First-principles data

1. monoclinic ZrO2 [P21/c], Mg on Zr's site next to Ta on Zr's site, charge -2, spin 1/2, about C1 symmetry, nucleus: Zr with 7 O at 2.06 to 2.28 Å, 3.45 Å from the atom with the most spin: HSE06 (remark: hardly checked against measurements for such a metal; the isotropic part is numerically unsure by about 3 MHz; the isotropic part lacks core polarization) isotropic ⁹¹Zr hyperfine coupling a -11.5 MHz
2. 4H-SiC [P63mc], O on C's site next to S on C's site, 4H polytype, charge +1, spin 1/2, on the hexagonal site of C and the hexagonal site of C, about C1 symmetry, nucleus: Si with 1 O at 1.87 Å, 2 C at 1.88 to 1.89 Å, 1 Si at 2.39 Å and 1 S at 2.48 Å, 3.1 Å from the atom with the most spin: DD-PBE0 on HSE06 geometries (remark: probably depends on the cell's size; sensitive to the k-mesh; rough, as it's sensitive to the k-mesh; the isotropic part lacks core polarization) isotropic ²⁹Si hyperfine coupling a -34.3 MHz, axial ²⁹Si hyperfine coupling b (A∥ = a + 2b) -5.39 MHz
3. interstitial Cl in amorphous InGaZnO4 of low density (5.24 g/cm³), Fermi level at the conduction band minimum, against ½Cl2: r2SCAN (remark: a learned potential made the glass; not checked against measurements) standard deviation over sites of the formation energy (charge -1) 0.20 eV
4. bare (111)-oriented rhodium surface, surface Rh atom (bonded to 9 Rh, and to F of the adsorbate; level with the adsorbate-free surface's top heavy atom; one of 6 alike) beside the adsorbed product of the step WF5* → WF4* + F* (earlier: WF6 dissociates at its bond to F), adsorbed at an areal density of 1.01/nm²: r2SCAN+rVV10 (remark: the product may have lower forms) shortest bond length Rh-Rh 2.60 Å, longest bond length Rh-Rh 2.73 Å, bond length Rh-F (to the adsorbate) 2.24 Å
5. cubic BAs, Bi-on-B substitution (Bi_B), under the most favourable growth conditions for the dopant, Δμ_Bi = -0.05 eV and Δμ_B = -0.24 eV relative to the elemental phases: r2SCAN with HSE06 band edges (remark: not converged with the cell's size; not checked against measurements) formation energy with Fermi level at valence band top (charge +2) 4.69 eV, formation energy with Fermi level at valence band top (charge +1) 5.29 eV, formation energy with Fermi level at valence band top (charge 0) 6.42 eV, formation energy with Fermi level in mid gap 6.21 eV
6. amorphous In-Ga-Zn-O (In:Ga:Zn = 3:2:1), O atom (bonded to 4 In; 3.15 Å from the defect) at an O vacancy holding one H (charge +1; as H on metal; the missing O was bonded to 3 In; nearest metals In at 2.0 Å, In at 2.5 Å, In at 3.2 Å, In at 3.3 Å and Ga at 3.5 Å): r2SCAN (remark: not checked against measurements; a learned potential made the glass; without the cell's charged background, about 0.2 eV higher per unit of positive charge; with the core hole its sign may differ) initial-state O 1s binding-energy shift (relative to its element's mean in the defect-free film) -0.15 eV, initial-state O 1s binding-energy shift (relative to the same atom without the defect) 0.06 eV
7. amorphous Si2N2O, reaction Si-N + CH3OH → Si-OCH3 + H-N of one molecule with one Si-N bond, mean over 3 typical bonds: PBE0-D3(BJ) on r2SCAN+rVV10 geometries (remark: barely checked against measurements; a learned potential made the glass; probably about 0.2 eV too low, to judge by coupled cluster on molecules; at some sites the attacked bond doesn't fully break; at some sites it includes the molecule's move from another atom, where it may react more easily) activation barrier (from the molecule's lowest state beside the bond) 1.96 eV
8. adsorbate-free rutile-type TiO₂(110), ordered monolayer of the amine C4H11N (R-NH2 → RNH2*, R = butyl): rev-vdW-DF2 (remark: not checked against measurements; sensitive to the slab's thickness; a small difference, which magnifies errors; at one density or more, not every molecule is bonded to the surface) reaction energy per added molecule (on going from 3.49 to 5.23 per nm², negative if favourable) -0.7 eV
9. wurtzite AlN with 16.7% Ca and 16.7% Ti on the cation sublattice, ε = 0% (biaxial), (0001) film, Al₃₂Ca₈Ti₈N₄₈ SQS supercell, collective wurtzite-to-wurtzite inversion via the layered-hexagonal geometry: r2SCAN (remark: not checked against measurements) switching barrier 343.7 meV per formula unit, energy of the reversed state relative to the start, with the dopants left in place -4.3 meV per formula unit, spontaneous polarization (half the charge switched along c) 118.8 μC/cm²
10. Mo(110) with no preadsorbed species, gain peak (mostly the C-H stretch of CH3 bonded to C; the lower in wavenumber of 2 such) in the infrared difference spectrum (after less before, reacting groups only, field normal to the surface, 20 cm-1 line width) of the step SiH3(NiPr2) → SiH3* + NiPr2*, supercell cross-section 1.1 nm²: r2SCAN+rVV10 (remark: not checked against measurements; the product may have lower forms) infrared intensity gained (per cell, as that of one line of the same height) 4.2 km/mol
11. BN [F-43m], Be on B's site next to a vacancy of N, charge -1, spin 1/2, about Cs symmetry, nucleus: B with 3 N at 1.54 to 1.62 Å, 2.67 Å from the atom with the most spin, mean of 2 alike: r2SCAN on HSE06 geometries (remark: in a test radical the isotropic part was over 25% off the all-electron value) isotropic ¹¹B hyperfine coupling a 80.5 MHz, axial ¹¹B hyperfine coupling b (A∥ = a + 2b) 7.87 MHz
12. cubic Y₂O₃ [No. 206], defect pair of a vacant Y site and a Zr-on-Y substitution (Va_Y–Zr_Y), charge -1, spin 1/2, on the Y site with 6 O at a mean 2.28 Å and the Y site with 6 O at a mean 2.28 Å, about C1 symmetry, nucleus: O with 3 Y at 2.28 to 2.40 Å, with the most spin: HSE06 (remark: this charge is never the stable one) net p spin on the atom (in its PAW sphere) 0.686 electrons
13. fluorinated (001)-oriented m-HfO₂ slab with 7.6 bridge-bonded F atoms per nm², Cl atom (bonded to Hf of the surface) of reacted SiCl4 (split into Cl3Si (on Hf and O) and Cl (on Hf)), adsorbed at an areal density of 0.95/nm²: r2SCAN+rVV10 (remark: one of several forms of this termination; the surface is metastable, as it has a lower form; other products may be lower) bond length Cl-Hf (to the surface) 2.42 Å, height above the adsorbate-free surface's top heavy atom 1.2 Å
14. step SiHCl₃* → SiCl₃* + H* on Cp-precovered CoSi(100) (Co/Si termination, 1.9 Cp nm⁻²), cell cross-section 1.56 nm^2: rev-vdW-DF2 (remark: this method missed its lab check on clean surfaces' barriers) activation barrier from the adsorbed reactant 0.47 eV
15. a Ge dangling bond (backed by three Ge) with N in place of the Ge near the interface of GeO2 on Ge(001), 1.4 Å into the Ge from interface 2: r2SCAN (remark: one site in one model; a metastable level in HSE06; the same calculation in HSE06 missed its lab check) transition level above valence band of Ge (0/-1) 0.15 eV, transition level above valence band of Ge (-1/-2) 0.08 eV
16. hydrogen interstitial defect in amorphous In-Ga-Zn oxide of metal composition In:Ga:Zn = 2:2:1, averaged over samples, Fermi level at EC, chemical potential from ½H₂: HISS (remark: a learned potential made the glass; the activation energy is too high, to judge by measurements) lowest formation energy plus long-range migration barrier (charge +1) 0.60 eV
17. ordered Hf₀.₅Zr₀.₅O₂ [No. 7], defect pair of an Y-on-Hf substitution and a Ti-on-Hf substitution (Y_Hf–Ti_Hf), polar orthorhombic phase, Hf and Zr in alternate (001) planes, charge 0, spin 1/2, about C1 symmetry, nucleus: O with 1 Ti at 1.87 Å, 1 Zr at 2.25 Å and 1 Y at 2.55 Å, 2.26 Å from the atom with the most spin: DD-PBE0 on HSE06 geometries (remark: a lower, rearranged state exists) isotropic ¹⁷O hyperfine coupling a -42.2 MHz, axial ¹⁷O hyperfine coupling b (A∥ = a + 2b) -58.4 MHz, quadrupole coupling eQVzz/h of ¹⁷O -5.46 MHz, net spin on the atom (in its Voronoi cell) 0.370 electrons
18. N dangling bond, backed by two Si, with its N atom replaced by O, near the Si(001)/Si₂N₂O interface, distance from interface 1 into the amorphous Si₂N₂O: 0.4 Å: HSE06 (remark: one site in one model; one charge is only metastable; this method missed its lab check) transition level above valence band of Si (+2/0) -0.34 eV, transition level above valence band of Si (+1/0) -1.17 eV
19. Ge dangling bond backed by two Si and one Ge near the interface of SiO₂ on relaxed Si₀.₅Ge₀.₅(001), 1.4 Å into the Si0.5Ge0.5 from interface 1, total charge 0, reaction: Ge-H + H2O → Ge-OH + H2: r2SCAN+rVV10 (remark: one path at one site in one model; not checked against measurements) energy of the initial state relative to the neutral passivated site alone and H2O in the gas -0.27 eV, energy of the transition state relative to the neutral passivated site alone and H2O in the gas 1.24 eV, energy of the final state relative to the neutral passivated site alone and H2O in the gas 0.13 eV
20. gas-phase dissociation PtCl2(tmeda)⁺ → PtCl2⁺ + tmeda, tmeda: tetramethylethylenediamine: ωB97M-V//ωB97X-D3(BJ) (remark: not checked against measurements) dissociation energy at 0 K 6.27 eV
21. β-Si₃N₄, defect pair of a P-on-Si substitution and a Hf-on-Si substitution (P_Si–Hf_Si), charge 0, spin 1/2, about C1 symmetry, nucleus: Si with 4 N at 1.66 to 1.74 Å, 3.05 Å from the atom with the most spin: r2SCAN on HSE06 geometries (remark: this charge is never the stable one; the isotropic part lacks core polarization) isotropic ²⁹Si hyperfine coupling a -42.4 MHz, axial ²⁹Si hyperfine coupling b (A∥ = a + 2b) -2.27 MHz
22. one Al atom adsorbed on the Ru(0001) slab with an applied equibiaxial tensile strain of 3%: PBEsol (remark: the same calculation in r2SCAN+rVV10 missed its lab check on metal adatoms) adsorption energy from the free atom (negative if bound) -4.741 eV
23. α-cristobalite SiO2(101) with 4.9 single silanols per nm², reaction O-InEt2* + H2O → O-InEt(OH)* + C2H6 (co-reactant's ligand exchange; following O-H* + InEt3 → O-InEt2* + C2H6; the grafted In is bonded to one O and one OH of the surface), 1.63 nm² cell: HSE06-D3(BJ)//r2SCAN+rVV10 (remark: not checked against measurements; includes a rearrangement of the surface) adsorption energy before reaction (negative if bound) -0.76 eV
24. gas-phase dissociation Fe(allyl)2 → Fe(allyl) + allyl: CCSD(T)//ωB97X-D3(BJ) (remark: not checked against measurements; a large triples correction; a ground state's spin is unsure) bond dissociation energy at 0 K 3.46 eV